[AM05] Zr3NbIn2C2 in P3m1: N(E) within ~0.2 eV of E_F = 0.363 states/eV per atom
[DFT-PBEsol] WNi4Al3 in I4/mmm, on the lattice of WRu4Al3: N(E) within ~0.2 eV of E_F = 0.595 states/eV per atom
[DFT-PBEsol] Cs2NaNbOF5 in I4mm, -0.5% uniaxial strain parallel to [110]: N(E) within ~0.2 eV of E_F = 0.538 states/eV per atom, energy difference ΔE with respect to the unstrained lattice = 0.253 meV per atom, axial stress under uniaxial loading (tensile positive) = -0.255 GPa
[DFT-PBEsol] β-Pt2Si, shear strain of +1.5% between the [1-100] and [11-20] directions: N(E) within ~0.2 eV of E_F = 0.203 states/eV per atom, energy difference ΔE with respect to the unstrained lattice = 0.246 meV per atom, σ_shear = 0.349 GPa
[DFT-PBEsol] MoCo4Ga3 in P4/mmm: N(E) within ~0.2 eV of E_F = 0.635 states/eV per atom, G_H = 90.51 GPa, modulus of elasticity (Hill average) = 238.9 GPa, C11 = 344.3 GPa, C12 = 133.2 GPa, C13 = 199.3 GPa
[DFT-HSE06] RuPtP in F-43m: N(E) within ~0.2 eV of E_F = 0.257 states/eV per atom, average Fermi velocity = 11.11 10⁵ m/s
[DFT (LDA)] MnFeSe2F2 in Pm: N(E) within ~0.2 eV of E_F = 1.025 states/eV per atom, degree of spin polarisation around E_F = -32.34 %, max. atomic spin moment m_s = 3.748 μB
[MS2] Ge3Si4C3 in R3m, at 6 GPa: N(E) within ~0.2 eV of E_F = 0.146 states/eV per atom
[DFT-r2SCAN] ZrTiGeSi3 in C2, +2.4% uniaxial strain along [001]: N(E) within ~0.2 eV of E_F = 0.346 states/eV per atom, energy difference ΔE with respect to the unstrained lattice = 7.656 meV per atom, axial stress under uniaxial loading (tensile positive) = 6.463 GPa
[DFT-HSE06] HfRh5 in Cmmm, -1% equibiaxial strain in (001): N(E) within ~0.2 eV of E_F = 0.698 states/eV per atom, energy difference ΔE with respect to the unstrained lattice = 3.764 meV per atom, mean in-plane stress σ_∥ (positive = tensile) = -4.240 GPa
[DFT-HSE06] PuSe in Pm-3m: N(E) within ~0.2 eV of E_F = 0.427 states/eV per atom, degree of spin polarisation around E_F = 100 %, max. atomic spin moment m_s = 5.474 μB
[DFT-r2SCAN] cubic BaNbO3, +0.5% equibiaxial strain in (111): N(E) within ~0.2 eV of E_F = 0.255 states/eV per atom, energy difference ΔE with respect to the unstrained lattice = 0.541 meV per atom, mean in-plane stress σ_∥ (positive = tensile) = 1.536 GPa
[MGGAC] Ni8Al in I4/mmm: N(E) within ~0.2 eV of E_F = 0.817 states/eV per atom, degree of spin polarisation around E_F = -59.19 %, max. atomic spin moment m_s = 0.588 μB
[optB88-vdW] Ta7Cr in R-3m: N(E) within ~0.2 eV of E_F = 1.256 states/eV per atom
[v2-sregTM] Ti5N4 in R-3m: N(E) within ~0.2 eV of E_F = 0.657 states/eV per atom
[DFT (LDA)] AlB2-type TaB2 in P6/mmm: N(E) within ~0.2 eV of E_F = 0.331 states/eV per atom, average Fermi velocity = 8.827 10⁵ m/s
[DFT (LDA)] NiSnBi in R-3m: N(E) within ~0.2 eV of E_F = 0.364 states/eV per atom
[vdW-DF-cx] CoSn in Pm-3m: N(E) within ~0.2 eV of E_F = 1.019 states/eV per atom, average Fermi velocity = 2.385 10⁵ m/s, degree of spin polarisation around E_F = -59.56 %, max. atomic spin moment m_s = 0.588 μB
[HSE12s] ScAgZn2 in Fm-3m: N(E) within ~0.2 eV of E_F = 0.298 states/eV per atom, average Fermi velocity = 7.313 10⁵ m/s
[DFT-HSE06] Mn2MoN in P-6m2: N(E) within ~0.2 eV of E_F = 0.560 states/eV per atom, degree of spin polarisation around E_F = 7.67 %, max. atomic spin moment m_s = 2.803 μB
[DFT-PBEsol] Co3Fe3Cu2 in Cmmm: N(E) within ~0.2 eV of E_F = 0.749 states/eV per atom, degree of spin polarisation around E_F = -41.54 %, max. atomic spin moment m_s = 2.592 μB
[DFT-PBEsol] YTeSe2O in P4/nmm: N(E) within ~0.2 eV of E_F = 0.148 states/eV per atom
[DFT-HSE06] PtCo4Ni3 in P3m1: N(E) within ~0.2 eV of E_F = 0.340 states/eV per atom, degree of spin polarisation around E_F = -30.29 %, max. atomic spin moment m_s = 2.219 μB
[WC+SOC] CaIn in Pm-3m: N(E) within ~0.2 eV of E_F = 0.488 states/eV per atom, average Fermi velocity = 8.611 10⁵ m/s
[optB88-vdW] AgAl2S4 in P-42m, +1.5% equibiaxial strain in (001): N(E) within ~0.2 eV of E_F = 0.640 states/eV per atom, energy difference ΔE with respect to the unstrained lattice = 2.729 meV per atom, mean in-plane stress σ_∥ (positive = tensile) = 1.193 GPa
[TPSS] AuZn5 in Amm2: N(E) within ~0.2 eV of E_F = 0.181 states/eV per atom
[LDA (VWN)] NbN in Fm-3m, in the unit cell of HfN (remark: doubtful): N(E) within ~0.2 eV of E_F = 0.513 states/eV per atom
[DFT-r2SCAN] YScSe in P4/nmm, +1.6% equibiaxial strain in (001): N(E) within ~0.2 eV of E_F = 0.782 states/eV per atom, energy difference ΔE with respect to the unstrained lattice = 5.450 meV per atom, mean in-plane stress σ_∥ (positive = tensile) = 2.495 GPa
[HSEsol] Nb5Pd2 in I4/mmm: N(E) within ~0.2 eV of E_F = 0.722 states/eV per atom
[LAK] ThCuPO in P4/nmm: N(E) within ~0.2 eV of E_F = 0.031 states/eV per atom
[r2SCAN+rVV10] SnPbAs2 in R3m, in the unit cell of SnSbAs2: N(E) within ~0.2 eV of E_F = 0.415 states/eV per atom, average Fermi velocity = 7.573 10⁵ m/s
[DFT-PBEsol] Sc3CoPt2 in P4/mmm, +0.75% biaxial strain in the (001) plane: N(E) within ~0.2 eV of E_F = 0.610 states/eV per atom, magneto-crystalline anisotropy energy per atom (positive values indicate an easy axis) = 0.022 meV per atom, MAE per unit volume (positive for easy-axis anisotropy) = 0.217 MJ/m³, orbital moment of the most magnetic element = 0.041 μB, energy difference ΔE with respect to the unstrained lattice = 0.921 meV per atom, mean in-plane stress σ_∥ (positive = tensile) = 1.399 GPa